Compound  Symmetry  Case  Theory  Result
ZrTa2Tc2Os  Cmmm  -  phonons alone in PBEsol, at 300 K, with spin-orbit coupling  electron-phonon resistivity at 300 K (SOC included) 5.06 micro-ohm cm; conduction-electron mean free path at 300 K with spin-orbit effects included 37.5 nm
YCuGe2  Cmcm  -  r²SCAN  net magnetic moment μ 0.00 Bohr magnetons per atom
V6CoGa4  P4/mmm  -  LDA  net magnetic moment μ 0.00 Bohr magnetons per atom
KTa(BO3)2  R-3  temperature: 300  Boltzmann equation in PET-MAD, on a structure that the potential relaxed and DFT didn't  MLIP-BTE fraction of phonon thermal conductivity arising from intermode tunneling at 300 K 12 %; relative contribution of four-phonon processes to the scattering of heat-carrying modes at 300 K, from the Boltzmann transport equation with a machine-learned potential 17 %; Λ50 at 300 K (phonon BTE, MLIP) 7.9 nm
Na2Be(CO3)2  C2  -  r²SCAN  crystallographic density Dx 2.29 g cm⁻³; formation energy ΔEcp relative to the most competing phases -13 meV atom⁻¹; cohesive energy Ec 5.45 eV/atom
LiSr2TcO6  I4/m  -  r²SCAN  crystallographic density Dx 5.19 g cm⁻³; formation energy ΔEcp relative to the most competing phases -52 meV atom⁻¹; cohesive energy Ec 5.24 eV/atom
ZnSe  Fm-3m  -  r²SCAN  transparency bandwidth above the lowest plasmon energy 1.60 eV; hyperbolic window width ΔE 0.00 eV; chroma C* 6; lightness L* 65; CIELAB a* -3; CIE b* -5
t-Na3SbS4  -  -  HSE06  calculated band gap 3.10 eV
RbLi4Sb4  Immm  -  r2SCAN+rVV10  crystallographic density Dx 4.61 g cm⁻³; formation energy ΔEcp relative to the most competing phases 103 meV atom⁻¹; cohesive energy Ec 2.52 eV/atom; electronic DOS g(EF) 0.25 per eV per atom
Pb2SiO4  Cm  -  DD-r2SCANH with spin-orbit coupling  energy by which the lowest direct gap exceeds the band gap with the DD-r2SCANH functional 0.02 eV
ZrV2H3  Cc  -  r²SCAN  net magnetic moment μ 0.00 Bohr magnetons per atom
KRh2Ge2  I4/mmm  -  PBEsol  calculated band gap 0.00 eV
CsHgBi  P63/mmc  -  r2SCAN+rVV10  crystallographic density Dx 7.18 g cm⁻³; formation energy ΔEcp relative to the most competing phases -33 meV atom⁻¹; cohesive energy Ec 1.77 eV/atom; electronic DOS g(EF) 0.07 per eV per atom
MoPTe  P63/mmc  -  r2SCAN+D4  E_form -0.44 eV/atom
MgMnI4  R-3m  -  r2SCAN+rVV10  conduction-band density of states effective mass 4.33 m_0; effective electron mass mn* in the direction of lowest mass 0.96 m_0; interband spacing to the next-higher band at the electron band edge 0.31 eV; m*_DOS,h 2.73 m_0; mh* along the lightest direction 0.92 m_0; splitting between the top two valence bands at the VBM 0.46 eV
MgAl2Se4  R-3m  -  r2SCAN+rVV10  crystallographic density Dx 3.91 g cm⁻³; formation energy ΔEcp relative to the most competing phases 21 meV atom⁻¹; cohesive energy Ec 4.00 eV/atom